{"compound": "Al2 Ge1 I2 Pb1", "space_group": "P3m1", "system": "2D sheet, 1 layer thick", "method": "PBE+D3(BJ)", "remark": "doubtful", "work function φ [eV]": 3.87}
{"compound": "ordered Zr0.5Ti0.5Si2", "space_group": "F222", "system": "(110) surface, 8.6 Å thick", "method": "GGA-PBEsol", "work function φ [eV]": 4.03}
{"compound": "nickel", "system": "(001) surface, 6.9 Å thick", "method": "GGA-PBEsol", "work function φ [eV]": 5.04, "experiment": "work function = 5.22 eV ((001) face)"}
{"compound": "mercuric telluride", "space_group": "I-4m2", "system": "(100) surface, 5.9 Å thick", "method": "r2SCAN+rVV10", "work function φ [eV]": 5.10, "experiment": "HgTe (F-43m): work function = 5.9 eV"}